First-principles data

[DFT (PBEsol)] PbSn(112̄0) (R3̄m), 6.8 Å thick layer: E_vac − E_F = 3.89 eV
[DFT (LDA)] Al₂NiTa(100) (I4̄m2), 7.6 Å thick layer: E_vac − E_F = 4.05 eV
[DFT (r2SCAN)] body-centered cubic Ra(110), 17.9 Å thick layer: E_vac − E_F = 2.32 eV
[DFT (PBEsol)] Ta (Im-3m), (111) surface, 4.7 Å film: E_vac − E_F = 3.79 eV; vs experiment: work function 4 eV (bcc, single crystal, (111) face, thermionic emission)
[revPBE+SOC] NiZr, (001) slab, roughly 8 angstroms thick: E_vac − E_F = 3.77 eV
[DFT (PBEsol)] Fe(001) (Fm3̄m), 3.4 Å thick layer: E_vac − E_F = 4.87 eV; vs experiment: Fe (Im-3m): work function 4.4 eV ((001) face, approximate value)
[PW91] Al₂Mo(010) (Cmmm), 6.1 Å thick layer: E_vac − E_F = 4.39 eV
[DFT (PBE)] MoSi₆W₂(100) (C2/m), 11.8 Å thick layer: E_vac − E_F = 4.77 eV